Simulation summary

r2SCAN+rVV10 predicts that the reaction O-H* + PH3 → O-PH2* + H2 on amorphous Al2O3 with 7.2 OH per nm² (1.11 nm² cell) (remark: one patch of a glass that a learned potential made; other bonds change too; the slab has a lower form) has a length of the new P-O bond in the product of 1.61 Å.
r2SCAN+rVV10 gives the reaction O-H* + PO(OMe)3 → O-PO(OMe)2* + MeOH (first ligand exchange) on α-cristobalite SiO2(101) with 4.9 single silanols per nm² (1.63 nm² cell) a length of the new P-O bond in the product of 1.56 Å.